Relaxed structures from a DFT study of Y on Fe's site in Fe (Im-3m)

They can include metastable forms and reference structures, such as a clean host or a free molecule. Learned potentials proposed many of the starting structures, and made any amorphous part.

A periodic cell (Fe127Y, net moment 264.8 μB), relaxed in PBEsol:
128
Lattice="0 11.1466 0 11.1466 0 0 0 0 -11.1466" pbc="T T T"
Fe 4.194 1.401 -9.761
Fe 6.953 1.401 -9.761
Fe 1.468 1.468 -9.828
Fe 9.679 1.468 -9.828
Fe 1.401 4.194 -9.761
Fe 4.186 4.186 -9.756
Fe 6.96 4.186 -9.756
Fe 9.745 4.194 -9.761
Fe 1.401 6.953 -9.761
Fe 4.186 6.96 -9.756
Fe 6.96 6.96 -9.756
Fe 9.745 6.953 -9.761
Fe 1.468 9.679 -9.828
Fe 4.194 9.745 -9.761
Fe 6.953 9.745 -9.761
Fe 9.679 9.679 -9.828
Y 0 0 -8.36
Fe 2.843 0 -8.36
Fe 5.573 0 -8.36
Fe 8.304 0 -8.36
Fe 0 2.843 -8.36
Fe 2.803 2.803 -8.36
Fe 5.573 2.793 -8.36
Fe 8.344 2.803 -8.36
Fe 0 5.573 -8.36
Fe 2.793 5.573 -8.36
Fe 5.573 5.573 -8.36
Fe 8.354 5.573 -8.36
Fe 0 8.304 -8.36
Fe 2.803 8.344 -8.36
Fe 8.344 8.344 -8.36
Fe 5.573 8.354 -8.36
Fe 4.194 1.401 -6.959
Fe 6.953 1.401 -6.959
Fe 1.401 4.194 -6.959
Fe 4.186 4.186 -6.963
Fe 6.96 4.186 -6.963
Fe 9.745 4.194 -6.959
Fe 1.401 6.953 -6.959
Fe 4.186 6.96 -6.963
Fe 6.96 6.96 -6.963
Fe 9.745 6.953 -6.959
Fe 4.194 9.745 -6.959
Fe 6.953 9.745 -6.959
Fe 1.468 1.468 -6.892
Fe 9.679 1.468 -6.892
Fe 1.468 9.679 -6.892
Fe 9.679 9.679 -6.892
Fe 2.803 0 -5.557
Fe 5.573 0 -5.567
Fe 8.344 0 -5.557
Fe 0 2.803 -5.557
Fe 5.573 2.794 -5.566
Fe 0 5.573 -5.567
Fe 2.794 5.573 -5.566
Fe 5.573 5.573 -5.57
Fe 8.352 5.573 -5.566
Fe 0 8.344 -5.557
Fe 5.573 8.352 -5.566
Fe 0 0 -5.517
Fe 2.81 2.81 -5.55
Fe 8.336 2.81 -5.55
Fe 2.81 8.336 -5.55
Fe 8.336 8.336 -5.55
Fe 1.401 1.401 -4.166
Fe 4.186 1.396 -4.174
Fe 6.96 1.396 -4.174
Fe 9.745 1.401 -4.166
Fe 1.396 4.186 -4.174
Fe 4.189 4.189 -4.171
Fe 6.958 4.189 -4.171
Fe 9.75 4.186 -4.174
Fe 1.396 6.96 -4.174
Fe 4.189 6.958 -4.171
Fe 6.958 6.958 -4.171
Fe 9.75 6.96 -4.174
Fe 1.401 9.745 -4.166
Fe 9.745 9.745 -4.166
Fe 4.186 9.75 -4.174
Fe 6.96 9.75 -4.174
Fe 0 0 -2.787
Fe 2.793 0 -2.787
Fe 5.573 0 -2.787
Fe 8.354 0 -2.787
Fe 0 2.793 -2.787
Fe 2.794 2.794 -2.787
Fe 5.573 2.79 -2.787
Fe 8.352 2.794 -2.787
Fe 0 5.573 -2.787
Fe 2.79 5.573 -2.787
Fe 5.573 5.573 -2.787
Fe 8.356 5.573 -2.787
Fe 0 8.354 -2.787
Fe 2.794 8.352 -2.787
Fe 5.573 8.356 -2.787
Fe 8.352 8.352 -2.787
Fe 1.401 1.401 -1.407
Fe 4.186 1.396 -1.4
Fe 6.96 1.396 -1.4
Fe 9.745 1.401 -1.407
Fe 1.396 4.186 -1.4
Fe 4.189 4.189 -1.402
Fe 6.958 4.189 -1.402
Fe 9.75 4.186 -1.4
Fe 1.396 6.96 -1.4
Fe 4.189 6.958 -1.402
Fe 6.958 6.958 -1.402
Fe 9.75 6.96 -1.4
Fe 1.401 9.745 -1.407
Fe 9.745 9.745 -1.407
Fe 4.186 9.75 -1.4
Fe 6.96 9.75 -1.4
Fe 0 0 -0.056
Fe 2.803 0 -0.016
Fe 5.573 0 -0.006
Fe 8.344 0 -0.016
Fe 0 2.803 -0.016
Fe 2.81 2.81 -0.023
Fe 5.573 2.794 -0.008
Fe 8.336 2.81 -0.023
Fe 0 5.573 -0.006
Fe 2.794 5.573 -0.008
Fe 5.573 5.573 -0.004
Fe 8.352 5.573 -0.008
Fe 0 8.344 -0.016
Fe 2.81 8.336 -0.023
Fe 8.336 8.336 -0.023
Fe 5.573 8.352 -0.008

A periodic cell (Fe127Y, net moment 282.4 μB), relaxed in RPBE:
128
Lattice="0 11.4422 0 11.4422 0 0 0 0 -11.4422" pbc="T T T"
Fe 1.513 1.513 -10.095
Fe 9.929 1.513 -10.095
Fe 1.513 9.929 -10.095
Fe 9.929 9.929 -10.095
Fe 4.306 1.439 -10.021
Fe 7.136 1.439 -10.021
Fe 1.439 4.306 -10.021
Fe 4.299 4.299 -10.016
Fe 7.143 4.299 -10.016
Fe 10.003 4.306 -10.021
Fe 1.439 7.136 -10.021
Fe 4.299 7.143 -10.016
Fe 7.143 7.143 -10.016
Fe 10.003 7.136 -10.021
Fe 4.306 10.003 -10.021
Fe 7.136 10.003 -10.021
Y 0 0 -8.582
Fe 2.911 0 -8.582
Fe 5.721 0 -8.582
Fe 8.531 0 -8.582
Fe 0 2.911 -8.582
Fe 2.879 2.879 -8.582
Fe 5.721 2.87 -8.582
Fe 8.563 2.879 -8.582
Fe 0 5.721 -8.582
Fe 2.87 5.721 -8.582
Fe 5.721 5.721 -8.582
Fe 8.572 5.721 -8.582
Fe 0 8.531 -8.582
Fe 2.879 8.563 -8.582
Fe 5.721 8.572 -8.582
Fe 8.563 8.563 -8.582
Fe 4.306 1.439 -7.142
Fe 7.136 1.439 -7.142
Fe 1.513 1.513 -7.069
Fe 9.929 1.513 -7.069
Fe 1.439 4.306 -7.142
Fe 4.299 4.299 -7.147
Fe 7.143 4.299 -7.147
Fe 10.003 4.306 -7.142
Fe 1.439 7.136 -7.142
Fe 4.299 7.143 -7.147
Fe 7.143 7.143 -7.147
Fe 10.003 7.136 -7.142
Fe 1.513 9.929 -7.069
Fe 9.929 9.929 -7.069
Fe 4.306 10.003 -7.142
Fe 7.136 10.003 -7.142
Fe 0 0 -5.67
Fe 2.879 0 -5.702
Fe 5.721 0 -5.712
Fe 8.563 0 -5.702
Fe 0 2.879 -5.702
Fe 2.889 2.889 -5.693
Fe 5.721 2.871 -5.711
Fe 8.553 2.889 -5.693
Fe 0 5.721 -5.712
Fe 2.871 5.721 -5.711
Fe 5.721 5.721 -5.718
Fe 8.571 5.721 -5.711
Fe 0 8.563 -5.702
Fe 2.889 8.553 -5.693
Fe 5.721 8.571 -5.711
Fe 8.553 8.553 -5.693
Fe 1.439 1.439 -4.276
Fe 4.299 1.434 -4.283
Fe 7.143 1.434 -4.283
Fe 10.003 1.439 -4.276
Fe 1.434 4.299 -4.283
Fe 4.303 4.303 -4.279
Fe 7.139 4.303 -4.279
Fe 10.008 4.299 -4.283
Fe 1.434 7.143 -4.283
Fe 4.303 7.139 -4.279
Fe 7.139 7.139 -4.279
Fe 10.008 7.143 -4.283
Fe 1.439 10.003 -4.276
Fe 4.299 10.008 -4.283
Fe 7.143 10.008 -4.283
Fe 10.003 10.003 -4.276
Fe 0 0 -2.861
Fe 2.87 0 -2.861
Fe 5.721 0 -2.861
Fe 8.572 0 -2.861
Fe 0 2.87 -2.861
Fe 2.871 2.871 -2.861
Fe 5.721 2.864 -2.861
Fe 8.571 2.871 -2.861
Fe 0 5.721 -2.861
Fe 2.864 5.721 -2.861
Fe 5.721 5.721 -2.861
Fe 8.579 5.721 -2.861
Fe 0 8.572 -2.861
Fe 2.871 8.571 -2.861
Fe 5.721 8.579 -2.861
Fe 8.571 8.571 -2.861
Fe 1.439 1.439 -1.446
Fe 4.299 1.434 -1.439
Fe 7.143 1.434 -1.439
Fe 10.003 1.439 -1.446
Fe 1.434 4.299 -1.439
Fe 4.303 4.303 -1.442
Fe 7.139 4.303 -1.442
Fe 10.008 4.299 -1.439
Fe 1.434 7.143 -1.439
Fe 4.303 7.139 -1.442
Fe 7.139 7.139 -1.442
Fe 10.008 7.143 -1.439
Fe 1.439 10.003 -1.446
Fe 4.299 10.008 -1.439
Fe 7.143 10.008 -1.439
Fe 10.003 10.003 -1.446
Fe 0 0 -0.051
Fe 2.879 0 -0.019
Fe 5.721 0 -0.009
Fe 8.563 0 -0.019
Fe 0 2.879 -0.019
Fe 2.889 2.889 -0.028
Fe 5.721 2.871 -0.01
Fe 8.553 2.889 -0.028
Fe 0 5.721 -0.009
Fe 2.871 5.721 -0.01
Fe 5.721 5.721 -0.003
Fe 8.571 5.721 -0.01
Fe 0 8.563 -0.019
Fe 2.889 8.553 -0.028
Fe 5.721 8.571 -0.01
Fe 8.553 8.553 -0.028
